We ran r2SCAN with HSE06 band edges on an O$_{\mathrm{P}}$ center in orthorhombic MgSiP$_{2}$ in Pna2$_{1}$ (site 4a at 0.05 0.61 0.36) and found that its transition level ε(0/+) measured from the VBM is 1.14 eV, its transition level ε(0/+) measured down from the CBM is 1.40 eV, its transition level ε(-/0) measured from the VBM is 1.45 eV and its transition level ε(-/0) measured down from the CBM is 1.09 eV.
When a V$_{\mathrm{La}}$ center in monoclinic Ba$_{2}$LaTaO$_{6}$ in P2$_{1}$/c is calculated with r2SCAN with HSE06 band edges (remark: further charges may be stable), the transition level ε(2+/3+) measured from the VBM is 1.10 eV, the transition level ε(2+/3+) measured down from the CBM is 4.00 eV, the transition level ε(3-/2+) measured from the VBM is 1.29 eV and the transition level ε(3-/2+) measured down from the CBM is 3.80 eV.
When a Li$_{\mathrm{Cd}}$ center in monoclinic ordered Cd$_{0.5}$Zn$_{0.5}$Te in Cm (site 2a at 0.24 0 0.74) is calculated with r2SCAN+rVV10 with HSE06 band edges, the transition level ε(-/0) measured from the VBM is 0.04 eV and the transition level ε(-/0) measured down from the CBM is 1.79 eV.
When a Sb$_{\mathrm{Ge}}$ center in cubic Ge(SeO$_{3}$)$_{2}$ in Pa-3 is calculated with r2SCAN with HSE06 band edges (remark: further charges may be stable), the transition level ε(-/+) measured from the VBM is 4.10 eV and the transition level ε(-/+) measured down from the CBM is 0.99 eV.
When a H$_{\mathrm{i}}$ center in hexagonal Ba$_{3}$(BO$_{3}$)As in P6$_{3}$/mmc is calculated with r2SCAN with HSE06 band edges, the transition level ε(-/+) measured from the VBM is 1.04 eV and the transition level ε(-/+) measured down from the CBM is 1.26 eV.
When a V$_{\mathrm{Sb}}$ center in monoclinic LaSbS$_{2}$Br$_{2}$ in P2$_{1}$/c (site 4e at 0.23 0.66 0.95) is calculated with DD-RSH-CAM, the transition level ε(-/+) measured from the VBM is 1.28 eV, the transition level ε(-/+) measured down from the CBM is 2.21 eV, the transition level ε(3-/-) measured from the VBM is 2.72 eV and the transition level ε(3-/-) measured down from the CBM is 0.77 eV.
When a Eu$_{\mathrm{Li}}$ center in trigonal Li$_{2}$HfF$_{6}$ in P-31m is calculated with r2SCAN with HSE06 band edges, the transition level ε(2-/-) measured from the VBM is 9.32 eV and the transition level ε(2-/-) measured down from the CBM is 0.58 eV.
We ran r2SCAN with HSE06 band edges on an Al$_{\mathrm{Zr}}$ center in monoclinic ZrSi$_{2}$O$_{6}$ in C2/c and found that its transition level ε(-/0) measured from the VBM is 1.53 eV and its transition level ε(-/0) measured down from the CBM is 5.26 eV.
We ran r2SCAN with HSE06 band edges on a Ra$_{\mathrm{In}}$ center in orthorhombic Ra$_{2}$In$_{2}$O$_{5}$ in Ima2 (site 4b at 0.25 0.56 0.02) (remark: further charges may be stable) and found that its transition level ε(-/0) measured from the VBM is 1.19 eV and its transition level ε(-/0) measured down from the CBM is 0.70 eV.
When a V$_{\mathrm{Zn}}$ center in stannite Cu$_{2}$ZnSnS$_{4}$ is calculated with r2SCAN with HSE06 band edges (remark: further charges may be stable), the transition level ε(2-/-) measured from the VBM is 0.26 eV and the transition level ε(2-/-) measured down from the CBM is 0.90 eV.
When interstitial H in Al4GeO8 in C2/m is calculated with HSE, the transition level ε(-/+) measured from the VBM is 4.50 eV and the transition level ε(-/+) measured down from the CBM is 1.44 eV.
When Te on Sb's site in wurtzite AlSb in P63mc is calculated with HSE (remark: further charges may be stable), the transition level ε(-/+) measured from the VBM is 1.58 eV and the transition level ε(-/+) measured down from the CBM is 0.06 eV.
When a Mg$_{\mathrm{i}}$ center in orthorhombic MgHf$_{2}$O$_{5}$ in Cmcm is calculated with r2SCAN with HSE06 band edges (remark: further charges may be stable), the transition level ε(0/2+) measured from the VBM is 5.39 eV and the transition level ε(0/2+) measured down from the CBM is 1.06 eV.
We ran HSE on a F$_{\mathrm{Te}}$ center in orthorhombic Sc$_{2}$Te$_{3}$ in Fddd (site 16e at 0.38 0.12 0.12) and found that its transition level ε(0/+) measured from the VBM is 0.61 eV and its transition level ε(0/+) measured down from the CBM is 0.00 eV.
We ran r2SCAN with HSE06 band edges on a Sr$_{\mathrm{In}}$ center in monoclinic Sr$_{2}$InTaO$_{6}$ in C2/m and found that its transition level ε(-/0) measured from the VBM is 1.10 eV and its transition level ε(-/0) measured down from the CBM is 4.62 eV.
We ran DD-RSH-CAM on a V$_{\mathrm{Se}}$ center in hexagonal WMoSe$_{2}$S$_{2}$ in P-6m2 and found that its transition level ε(-/0) measured from the VBM is 1.22 eV and its transition level ε(-/0) measured down from the CBM is 0.09 eV.